Computed values

Within RPBE//rev-vdW-DF2, the reaction Ir(CH2CHCCH2)* → Ir* + CH2CHCCH2* on Ir(111) (remark: this method puts whole depositions too far uphill) is found to have a surface reaction energy ΔE, each adsorbate in its own cell of 0.15 eV.

Within HSE06-D3(BJ)//r2SCAN+rVV10, the reaction O-H* + Hf(NMe2)4 → O-Hf(NMe2)3* + HNMe2 (Hf(NMe2)4 = tetrakis(dimethylamido)hafnium) at a full inhibitor layer of butanal (bound by butanal + H* → C4H9O*; 3.0 per nm²), less one molecule per cell, on hydroxylated monoclinic ZrO2(-111) with 4.5 bridging OH nm⁻² (supercell area of 1.33 nm²) (remark: not checked against measurements) is found to have an energy of the adsorbed products relative to the separated reactants of -2.15 eV.